{"compound": "rutile GeO2", "space_group": "P42/mnm", "system": "vacancy of O next to a vacancy of O, charge +1, spin 1/2, about C2h symmetry, nucleus: O with 3 Ge at 1.85 to 1.95 Å, 3.14 Å from the atom with the most spin, mean of 4 alike", "method": "r2SCAN on HSE06 geometries", "oxygen-17 quadrupole coupling constant (QCC) [MHz]": 7.16, "Voronoi spin population of the atom [electrons]": 0.017}
{"compound": "α-aluminium oxide", "system": "Al-site Be (Be_Al), charge +2, spin 3/2, about C3 symmetry, nucleus: O with 1 Be at 1.58 Å and 3 Al at 1.88 to 2.05 Å, 2.76 Å from the atom with the most spin, mean of 3 alike", "method": "r2SCAN on HSE06 geometries", "oxygen-17 quadrupole coupling constant (QCC) [MHz]": 1.51, "Voronoi spin population of the atom [electrons]": 0.044}
{"compound": "polar orthorhombic hafnium dioxide", "space_group": "Pca21, orthorhombic", "system": "Y-Y pair (Y_Hf–Y_Hf), charge -1, spin 1/2, about C1 symmetry, nucleus: O with 3 Hf at 2.05 to 2.28 Å, 2.37 Å from the atom with the most spin", "method": "r2SCAN on HSE06 geometries", "remark": "this charge is never the stable one; the electron may be partly the host's own", "oxygen-17 quadrupole coupling constant (QCC) [MHz]": -4.10, "Voronoi spin population of the atom [electrons]": 0.269}
{"compound": "magnesia", "system": "Al-B pair (Al_Mg–B_Mg), charge +1, spin 1/2, about Cs symmetry, nucleus: O with 1 B at 1.53 Å and 5 Mg at 2.09 to 2.39 Å, 1.53 Å from the atom with the most spin, mean of 2 alike", "method": "r2SCAN on HSE06 geometries", "oxygen-17 quadrupole coupling constant (QCC) [MHz]": -4.21, "Voronoi spin population of the atom [electrons]": 0.043}
{"compound": "hafnon (hafnium orthosilicate)", "system": "Al-Ti pair (Al_Si–Ti_Hf), charge +1, spin 1, about C1 symmetry, nucleus: O with 1 Al at 1.76 Å, 1 Ti at 1.95 Å and 1 Hf at 2.81 Å, 2.89 Å from the atom with the most spin", "method": "r2SCAN on HSE06 geometries", "oxygen-17 quadrupole coupling constant (QCC) [MHz]": -9.14, "Voronoi spin population of the atom [electrons]": 0.603}
{"compound": "zinc(II) oxide", "system": "Ag-Mg pair (Ag_Zn–Mg_Zn), charge +1, spin 1, about C1 symmetry, nucleus: O with 1 Mg at 1.93 Å, 2 Zn at 1.98 to 2.00 Å and 1 Ag at 2.09 Å, 2.09 Å from the atom with the most spin", "method": "r2SCAN on HSE06 geometries", "remark": "the sign means little, as η is near 1", "oxygen-17 quadrupole coupling constant (QCC) [MHz]": 3.02}
{"compound": "rutile TiO2", "space_group": "P42/mnm", "system": "Hg on Ti's site, charge -1, spin 1/2, about Ci symmetry, nucleus: O with 3 Ti at 1.93 to 1.99 Å, 4.59 Å from the atom with the most spin, mean of 4 alike", "method": "r2SCAN on HSE06 geometries", "remark": "this charge is never the stable one", "oxygen-17 quadrupole coupling constant (QCC) [MHz]": 1.37, "Voronoi spin population of the atom [electrons]": 0.016}
{"compound": "baddeleyite (zirconium oxide)", "system": "Ta-vacancy pair (Ta_Zr–V_O), charge 0, spin 1/2, on the O site with 4 Zr at a mean 2.21 Å, about C1 symmetry, nucleus: O with 3 Zr at 2.16 to 2.27 Å and 1 Ta at 2.22 Å, 2.22 Å from the atom with the most spin", "method": "r2SCAN on HSE06 geometries", "oxygen-17 quadrupole coupling constant (QCC) [MHz]": -1.41, "Voronoi spin population of the atom [electrons]": 0.037}